First-principles data

r2SCAN gives Cd6S3Se2Te in P31m, #157 a lowest zone-centre optic mode frequency (negative when imaginary) of 36.20 cm^-1, an average lattice thermal conductivity at 300 K of 5.248 W/(m·K), a lattice thermal conductivity κ⊥ (normal to c) at 300 K of 5.216 W/(m·K), a lattice contribution to the c-axis thermal conductivity at 300 K of 5.314 W/(m·K) and a Tr(κL)/3 at 300 K with zero isotopic mass variance of 5.335 W/(m·K).